Simulation summary

When Ca2Ir2Si (space group #15) (r2SCAN-relaxed structure, b < c < a) is calculated with PBEsol + Boltzmann transport with a constant mean free path (remark: the same calculation in r2SCAN missed its lab check; so anisotropic that a polycrystal's value can lie far from the mean), the ordinary weak-field Hall coefficient at 295 K (negative if electron-like) (averaged over directions) is 5.23 ×10⁻¹⁰ m³/C.
We ran PBEsol + Boltzmann transport with a constant mean free path on Zr5Sb4 (space group P63/mcm) (r2SCAN structure) (remark: the same calculation in r2SCAN missed its lab check; the mean Hall coefficient's sign depends on the scattering that is assumed; so anisotropic that a polycrystal's value can lie far from the mean) and found that its ordinary weak-field Hall coefficient at 295 K (negative if electron-like) (field along a) is -4.84 ×10⁻¹⁰ m³/C, its ordinary weak-field Hall coefficient at 295 K (negative if electron-like) (field along c) is 16.4 ×10⁻¹⁰ m³/C and its ordinary weak-field Hall coefficient at 295 K (negative if electron-like) (averaged over directions) is 2.23 ×10⁻¹⁰ m³/C.
When LiPdH (space group P4/mmm) (r2SCAN structure) is calculated with PBEsol + Boltzmann transport with a constant mean free path (remark: the same calculation in r2SCAN missed its lab check; a component's sign depends on the scattering that is assumed), the ordinary weak-field Hall coefficient at 295 K (negative if electron-like) (field along a) is -3.05 ×10⁻¹⁰ m³/C, the ordinary weak-field Hall coefficient at 295 K (negative if electron-like) (field along c) is 3.34 ×10⁻¹⁰ m³/C and the ordinary weak-field Hall coefficient at 295 K (negative if electron-like) (averaged over directions) is -0.924 ×10⁻¹⁰ m³/C.
We ran HSE06 + Boltzmann transport with a constant mean free path on In3Te4 (space group #166) (r2SCAN-optimized geometry) (remark: the same calculation in r2SCAN missed its lab check; without dispersion, so weakly bound layers or chains may lie too far apart; so anisotropic that a polycrystal's value can lie far from the mean) and found that its ordinary weak-field Hall coefficient at 295 K (negative if electron-like) (field along a) is -34.2 ×10⁻¹⁰ m³/C, its ordinary weak-field Hall coefficient at 295 K (negative if electron-like) (field along c) is -14.8 ×10⁻¹⁰ m³/C and its ordinary weak-field Hall coefficient at 295 K (negative if electron-like) (averaged over directions) is -27.7 ×10⁻¹⁰ m³/C.
When SrNi2P4 (space group #70) (r²SCAN geometry, a < b < c setting) is calculated with HSE06 + Boltzmann transport with a constant mean free path (remark: the same calculation in r2SCAN missed its lab check), the ordinary weak-field Hall coefficient at 295 K (negative if electron-like) (field along a) is 1.20 ×10⁻¹⁰ m³/C, the ordinary weak-field Hall coefficient at 295 K (negative if electron-like) (field along b) is -3.47 ×10⁻¹⁰ m³/C, the ordinary weak-field Hall coefficient at 295 K (negative if electron-like) (field along c) is 2.41 ×10⁻¹⁰ m³/C and the ordinary weak-field Hall coefficient at 295 K (negative if electron-like) (averaged over directions) is 0.048 ×10⁻¹⁰ m³/C.
When CaRu2Ge2 (space group #139) (r2SCAN-optimized geometry) is calculated with r2SCAN+SOC + Boltzmann transport with a constant relaxation time (remark: the same calculation in r2SCAN missed its lab check on Hall coefficients for a constant mean free path; so anisotropic that a polycrystal's value can lie far from the mean), the ordinary weak-field Hall coefficient at 295 K (negative if electron-like) (field along a) is -9.77 ×10⁻¹⁰ m³/C, the ordinary weak-field Hall coefficient at 295 K (negative if electron-like) (field along c) is 1.78 ×10⁻¹⁰ m³/C and the ordinary weak-field Hall coefficient at 295 K (negative if electron-like) (averaged over directions) is -5.92 ×10⁻¹⁰ m³/C.
When La2C2Cl (space group C2/c) (r2SCAN structure, axes b < c < a) is calculated with HSE06 + Boltzmann transport with a constant relaxation time (remark: the same calculation in r2SCAN missed its lab check on Hall coefficients for a constant mean free path; the mean Hall coefficient's sign depends on the scattering that is assumed; so anisotropic that a polycrystal's value can lie far from the mean; numerically unsure, as it hardly conducts in one direction), the ordinary weak-field Hall coefficient at 295 K (negative if electron-like) (averaged over directions) is -6.34 ×10⁻¹⁰ m³/C.
We ran r2SCAN + Boltzmann transport with a constant mean free path on rocksalt lanthanum monosulphide (r2SCAN-optimized geometry) (remark: this method missed its lab check; without dispersion, so weakly bound layers or chains may lie too far apart) and found that its ordinary weak-field Hall coefficient at 295 K (negative if electron-like) is -2.69 ×10⁻¹⁰ m³/C.
We ran r2SCAN+SOC + Boltzmann transport with a constant mean free path on WC-type niobium(III) nitride (r2SCAN-optimized geometry) (remark: the same calculation in r2SCAN missed its lab check) and found that its ordinary weak-field Hall coefficient at 295 K (negative if electron-like) (field along a) is 56.6 ×10⁻¹⁰ m³/C, its ordinary weak-field Hall coefficient at 295 K (negative if electron-like) (field along c) is 38.0 ×10⁻¹⁰ m³/C and its ordinary weak-field Hall coefficient at 295 K (negative if electron-like) (averaged over directions) is 50.4 ×10⁻¹⁰ m³/C.
We ran HSE06 + Boltzmann transport with a constant mean free path on Lu2Mo2C3 (space group #12) (r2SCAN-relaxed structure, b < c < a) (remark: the same calculation in r2SCAN missed its lab check; the mean Hall coefficient's sign depends on the scattering that is assumed; so anisotropic that a polycrystal's value can lie far from the mean) and found that its ordinary weak-field Hall coefficient at 295 K (negative if electron-like) (averaged over directions) is 1.16 ×10⁻¹⁰ m³/C.
When α-calcium digermanide (r2SCAN-optimized geometry) is calculated with PBEsol + Boltzmann transport with a constant relaxation time (remark: the same calculation in r2SCAN missed its lab check on Hall coefficients for a constant mean free path; the mean Hall coefficient's sign depends on the scattering that is assumed), the ordinary weak-field Hall coefficient at 295 K (negative if electron-like) (field along a) is 15.6 ×10⁻¹⁰ m³/C, the ordinary weak-field Hall coefficient at 295 K (negative if electron-like) (field along c) is -25.5 ×10⁻¹⁰ m³/C and the ordinary weak-field Hall coefficient at 295 K (negative if electron-like) (averaged over directions) is 1.92 ×10⁻¹⁰ m³/C.
When TaRhGe (space group #62) (r²SCAN geometry, b < a < c setting) is calculated with LAK + Boltzmann transport with a constant relaxation time (remark: the same calculation in r2SCAN missed its lab check on Hall coefficients for a constant mean free path; the mean Hall coefficient's sign depends on the scattering that is assumed), the ordinary weak-field Hall coefficient at 295 K (negative if electron-like) (field along a) is -11.1 ×10⁻¹⁰ m³/C, the ordinary weak-field Hall coefficient at 295 K (negative if electron-like) (field along b) is -1.55 ×10⁻¹⁰ m³/C, the ordinary weak-field Hall coefficient at 295 K (negative if electron-like) (field along c) is -41.3 ×10⁻¹⁰ m³/C and the ordinary weak-field Hall coefficient at 295 K (negative if electron-like) (averaged over directions) is -18.0 ×10⁻¹⁰ m³/C.
When YB2C2 (space group #127) (r2SCAN-optimized geometry) is calculated with LAK + Boltzmann transport with a constant mean free path (remark: the same calculation in r2SCAN missed its lab check), the ordinary weak-field Hall coefficient at 295 K (negative if electron-like) (field along a) is -3.17 ×10⁻¹⁰ m³/C, the ordinary weak-field Hall coefficient at 295 K (negative if electron-like) (field along c) is -1.59 ×10⁻¹⁰ m³/C and the ordinary weak-field Hall coefficient at 295 K (negative if electron-like) (averaged over directions) is -2.64 ×10⁻¹⁰ m³/C.
When La2B3Br (space group P-6m2) (r2SCAN structure) is calculated with PBEsol + Boltzmann transport with a constant relaxation time (remark: the same calculation in r2SCAN missed its lab check on Hall coefficients for a constant mean free path; the mean Hall coefficient's sign depends on the scattering that is assumed), the ordinary weak-field Hall coefficient at 295 K (negative if electron-like) (field along a) is 1.86 ×10⁻¹⁰ m³/C, the ordinary weak-field Hall coefficient at 295 K (negative if electron-like) (field along c) is 25.0 ×10⁻¹⁰ m³/C and the ordinary weak-field Hall coefficient at 295 K (negative if electron-like) (averaged over directions) is 9.57 ×10⁻¹⁰ m³/C.
When Sc3SnB (space group #221) (r2SCAN-optimized geometry) is calculated with HSE06 + Boltzmann transport with a constant relaxation time (remark: the same calculation in r2SCAN missed its lab check on Hall coefficients for a constant mean free path; the mean Hall coefficient's sign depends on the scattering that is assumed), the ordinary weak-field Hall coefficient at 295 K (negative if electron-like) is -35.0 ×10⁻¹⁰ m³/C.
We ran r2SCAN + Boltzmann transport with a constant relaxation time on Hf5Sn4 (space group P63/mcm) (r2SCAN structure) (remark: this method missed its lab check on Hall coefficients for a constant mean free path; so anisotropic that a polycrystal's value can lie far from the mean) and found that its ordinary weak-field Hall coefficient at 295 K (negative if electron-like) (field along a) is 2.00 ×10⁻¹⁰ m³/C, its ordinary weak-field Hall coefficient at 295 K (negative if electron-like) (field along c) is 1.42 ×10⁻¹⁰ m³/C and its ordinary weak-field Hall coefficient at 295 K (negative if electron-like) (averaged over directions) is 1.80 ×10⁻¹⁰ m³/C.
We ran HSE06 + Boltzmann transport with a constant relaxation time on KHg2 (space group #74) (r²SCAN geometry, a < b < c setting) (remark: the same calculation in r2SCAN missed its lab check on Hall coefficients for a constant mean free path) and found that its ordinary weak-field Hall coefficient at 295 K (negative if electron-like) (field along a) is -3.70 ×10⁻¹⁰ m³/C, its ordinary weak-field Hall coefficient at 295 K (negative if electron-like) (field along b) is -0.484 ×10⁻¹⁰ m³/C, its ordinary weak-field Hall coefficient at 295 K (negative if electron-like) (field along c) is -1.95 ×10⁻¹⁰ m³/C and its ordinary weak-field Hall coefficient at 295 K (negative if electron-like) (averaged over directions) is -2.04 ×10⁻¹⁰ m³/C.
When La3Pd5Si (space group Imma) (r2SCAN structure, axes a < c < b) is calculated with HSE06 + Boltzmann transport with a constant relaxation time (remark: the same calculation in r2SCAN missed its lab check on Hall coefficients for a constant mean free path), the ordinary weak-field Hall coefficient at 295 K (negative if electron-like) (field along a) is -12.9 ×10⁻¹⁰ m³/C, the ordinary weak-field Hall coefficient at 295 K (negative if electron-like) (field along b) is -9.88 ×10⁻¹⁰ m³/C, the ordinary weak-field Hall coefficient at 295 K (negative if electron-like) (field along c) is -8.43 ×10⁻¹⁰ m³/C and the ordinary weak-field Hall coefficient at 295 K (negative if electron-like) (averaged over directions) is -10.4 ×10⁻¹⁰ m³/C.
When CsCl-type CaTl (r2SCAN-optimized geometry) is calculated with r2SCAN+SOC + Boltzmann transport with a constant mean free path (remark: the same calculation in r2SCAN missed its lab check), the ordinary weak-field Hall coefficient at 295 K (negative if electron-like) is 0.146 ×10⁻¹⁰ m³/C.
When HfRuGe (space group #189) (r2SCAN-optimized geometry) is calculated with HSE06 + Boltzmann transport with a constant mean free path (remark: the same calculation in r2SCAN missed its lab check; a component's sign depends on the scattering that is assumed; so anisotropic that a polycrystal's value can lie far from the mean), the ordinary weak-field Hall coefficient at 295 K (negative if electron-like) (field along a) is -2.96 ×10⁻¹⁰ m³/C, the ordinary weak-field Hall coefficient at 295 K (negative if electron-like) (field along c) is -19.1 ×10⁻¹⁰ m³/C and the ordinary weak-field Hall coefficient at 295 K (negative if electron-like) (averaged over directions) is -8.36 ×10⁻¹⁰ m³/C.
When Hf4Al3 (space group #191) (r2SCAN-optimized geometry) is calculated with r2SCAN + Boltzmann transport with a constant relaxation time (remark: this method missed its lab check on Hall coefficients for a constant mean free path; the mean Hall coefficient's sign depends on the scattering that is assumed; so anisotropic that a polycrystal's value can lie far from the mean), the ordinary weak-field Hall coefficient at 295 K (negative if electron-like) (field along a) is 3.36 ×10⁻¹⁰ m³/C, the ordinary weak-field Hall coefficient at 295 K (negative if electron-like) (field along c) is -6.71 ×10⁻¹⁰ m³/C and the ordinary weak-field Hall coefficient at 295 K (negative if electron-like) (averaged over directions) is 0.003 ×10⁻¹⁰ m³/C.
When Ni3Sn-type La3Al (r2SCAN-optimized geometry) is calculated with r2SCAN+SOC + Boltzmann transport with a constant relaxation time (remark: the same calculation in r2SCAN missed its lab check on Hall coefficients for a constant mean free path; a component's sign depends on the scattering that is assumed), the ordinary weak-field Hall coefficient at 295 K (negative if electron-like) (field along a) is 0.003 ×10⁻¹⁰ m³/C, the ordinary weak-field Hall coefficient at 295 K (negative if electron-like) (field along c) is -3.14 ×10⁻¹⁰ m³/C and the ordinary weak-field Hall coefficient at 295 K (negative if electron-like) (averaged over directions) is -1.05 ×10⁻¹⁰ m³/C.
We ran LAK + Boltzmann transport with a constant mean free path on Li4Ba3Bi4 (space group Immm) (r2SCAN structure, axes a < b < c) (remark: the same calculation in r2SCAN missed its lab check; without dispersion, so weakly bound layers or chains may lie too far apart; so anisotropic that a polycrystal's value can lie far from the mean) and found that its ordinary weak-field Hall coefficient at 295 K (negative if electron-like) (field along a) is 43.1 ×10⁻¹⁰ m³/C, its ordinary weak-field Hall coefficient at 295 K (negative if electron-like) (field along b) is 282 ×10⁻¹⁰ m³/C, its ordinary weak-field Hall coefficient at 295 K (negative if electron-like) (field along c) is 27.0 ×10⁻¹⁰ m³/C and its ordinary weak-field Hall coefficient at 295 K (negative if electron-like) (averaged over directions) is 117 ×10⁻¹⁰ m³/C.
We ran r2SCAN+SOC + Boltzmann transport with a constant relaxation time on Rh6Sn5B2 (space group #189) (r2SCAN-optimized geometry) (remark: the same calculation in r2SCAN missed its lab check on Hall coefficients for a constant mean free path) and found that its ordinary weak-field Hall coefficient at 295 K (negative if electron-like) (field along a) is 3.47 ×10⁻¹⁰ m³/C, its ordinary weak-field Hall coefficient at 295 K (negative if electron-like) (field along c) is -1.08 ×10⁻¹⁰ m³/C and its ordinary weak-field Hall coefficient at 295 K (negative if electron-like) (averaged over directions) is 1.95 ×10⁻¹⁰ m³/C.
When CaMgPd (space group #62) (r²SCAN geometry, b < a < c setting) is calculated with r2SCAN + Boltzmann transport with a constant mean free path (remark: this method missed its lab check; the bands' parts of the mean Hall coefficient nearly cancel, so unequal scattering could change even its sign), the ordinary weak-field Hall coefficient at 295 K (negative if electron-like) (field along a) is -1.80 ×10⁻¹⁰ m³/C, the ordinary weak-field Hall coefficient at 295 K (negative if electron-like) (field along b) is 0.029 ×10⁻¹⁰ m³/C, the ordinary weak-field Hall coefficient at 295 K (negative if electron-like) (field along c) is -0.899 ×10⁻¹⁰ m³/C and the ordinary weak-field Hall coefficient at 295 K (negative if electron-like) (averaged over directions) is -0.892 ×10⁻¹⁰ m³/C.
When hexagonal Nb5Ge3 (r2SCAN-optimized geometry) is calculated with r2SCAN+SOC + Boltzmann transport with a constant mean free path (remark: the same calculation in r2SCAN missed its lab check; the mean Hall coefficient's sign depends on the scattering that is assumed), the ordinary weak-field Hall coefficient at 295 K (negative if electron-like) (field along a) is 9.56 ×10⁻¹⁰ m³/C, the ordinary weak-field Hall coefficient at 295 K (negative if electron-like) (field along c) is -8.82 ×10⁻¹⁰ m³/C and the ordinary weak-field Hall coefficient at 295 K (negative if electron-like) (averaged over directions) is 3.43 ×10⁻¹⁰ m³/C.
When Ba3Ge2N2 (space group #11) (r²SCAN geometry, b < a < c setting) is calculated with PBEsol + Boltzmann transport with a constant relaxation time (remark: the same calculation in r2SCAN missed its lab check on Hall coefficients for a constant mean free path; without dispersion, so weakly bound layers or chains may lie too far apart; a component's sign depends on the scattering that is assumed; so anisotropic that a polycrystal's value can lie far from the mean; numerically unsure, as it hardly conducts in one direction), the ordinary weak-field Hall coefficient at 295 K (negative if electron-like) (averaged over directions) is -15.1 ×10⁻¹⁰ m³/C.
When antiperovskite Sc3SnC (r2SCAN-optimized geometry) is calculated with PBEsol + Boltzmann transport with a constant relaxation time (remark: the same calculation in r2SCAN missed its lab check on Hall coefficients for a constant mean free path), the ordinary weak-field Hall coefficient at 295 K (negative if electron-like) is -4.36 ×10⁻¹⁰ m³/C.
We ran PBEsol + Boltzmann transport with a constant relaxation time on PtSn4 (space group #68) (structure optimized with r2SCAN, axes chosen so that b > a > c) (remark: the same calculation in r2SCAN missed its lab check on Hall coefficients for a constant mean free path; a component's sign depends on the scattering that is assumed) and found that its ordinary weak-field Hall coefficient at 295 K (negative if electron-like) (field along a) is 1.35 ×10⁻¹⁰ m³/C, its ordinary weak-field Hall coefficient at 295 K (negative if electron-like) (field along b) is 6.98 ×10⁻¹⁰ m³/C, its ordinary weak-field Hall coefficient at 295 K (negative if electron-like) (field along c) is 7.27 ×10⁻¹⁰ m³/C and its ordinary weak-field Hall coefficient at 295 K (negative if electron-like) (averaged over directions) is 5.20 ×10⁻¹⁰ m³/C.
When ordered Mg0.75Hg0.25 (space group #155) (r2SCAN-optimized geometry) is calculated with HSE06 + Boltzmann transport with a constant relaxation time (remark: the same calculation in r2SCAN missed its lab check on Hall coefficients for a constant mean free path; the mean Hall coefficient's sign depends on the scattering that is assumed), the ordinary weak-field Hall coefficient at 295 K (negative if electron-like) (field along a) is -0.424 ×10⁻¹⁰ m³/C, the ordinary weak-field Hall coefficient at 295 K (negative if electron-like) (field along c) is 1.98 ×10⁻¹⁰ m³/C and the ordinary weak-field Hall coefficient at 295 K (negative if electron-like) (averaged over directions) is 0.379 ×10⁻¹⁰ m³/C.
We ran r2SCAN+SOC + Boltzmann transport with a constant relaxation time on Zr2Be17 (space group #166) (r2SCAN-optimized geometry) (remark: the same calculation in r2SCAN missed its lab check on Hall coefficients for a constant mean free path) and found that its ordinary weak-field Hall coefficient at 295 K (negative if electron-like) (field along a) is 1.81 ×10⁻¹⁰ m³/C, its ordinary weak-field Hall coefficient at 295 K (negative if electron-like) (field along c) is 1.23 ×10⁻¹⁰ m³/C and its ordinary weak-field Hall coefficient at 295 K (negative if electron-like) (averaged over directions) is 1.61 ×10⁻¹⁰ m³/C.
We ran r2SCAN + Boltzmann transport with electron-phonon scattering on B2 AuZn (space group #221) (remark: this method missed its lab check on Hall coefficients for a constant mean free path; the lattice has imaginary phonons at 295 K in one or more functionals; the phonons aren't converged) and found that its ordinary weak-field Hall coefficient at 295 K (negative if electron-like) is 0.513 ×10⁻¹⁰ m³/C and its phonon-limited Hall mobility at 295 K is 4.9 cm²/(V s).